Crystal; Case; Functional; Remark; Result
a-SiNO (atomic ratio Si:N:O = 40:40:20); Te_Si; HSE06; "this method failed its lab check in oxides; a learned potential made the glass; the carrier often lies away from the defect"; standard deviation of the (+1/0) charge transition level above the VBM across sites 0.33 eV
a-ZrSiO (atomic ratio Zr:Si:O = 16.7:16.7:66.7); Cu_i, mean over sites; HSE06; "this method failed its lab check; a learned potential made the glass; the carrier often lies away from the defect"; "trap level Et − Ev (3+/2+) 0.36 eV; trap depth Ec − Et (3+/2+) 5.20 eV"
amorphous Ga9Se82S9; -; r2SCAN with HSE06's shift; a learned potential made the glass; refractive index at 1550 nm 2.682
a-AlN (atomic ratio Al:N = 50:50); Gd_Al, mean over sites, Fermi level at the valence band's top, against hcp Gd and fcc Al; r2SCAN; "the same calculation in HSE06 failed its lab check in oxides; a learned potential made the glass"; "formation energy of the +1 charge state 0.98 eV; formation energy of the 0 charge state 1.03 eV; formation energy of the -1 charge state 3.72 eV"
a-Ge–Se–S (19 at.% Ge, 72 at.% Se and 9 at.% S); -; r2SCAN+rVV10; "a learned potential made the glass; its conductivities tend to be high"; "κ_min (Cahill-Pohl, 300 K) 0.24 W m⁻¹ K⁻¹; Cahill–Pohl κ_min in the high-temperature limit 0.24 W m⁻¹ K⁻¹; longitudinal acoustic velocity 2.04 km s⁻¹; transverse sound velocity 1.09 km s⁻¹"
a-ZrPbOx (Zr:Pb = 70:30); -; r2SCAN+rVV10; a learned potential made the glass; specific mass 6.42 g/cm^3
a-Ge–Si–As–Se–S (9 at.% Ge, 9 at.% Si, 33 at.% As, 9.3 at.% Se and 39.7 at.% S); -; HSE06; a learned potential made the glass; calculated band gap (tail states excluded) 2.431 eV
amorphous La83Zr17 oxide; -; r2SCAN+rVV10; a learned potential made the glass; "high-frequency dielectric constant 4.40; ε_static 29.8"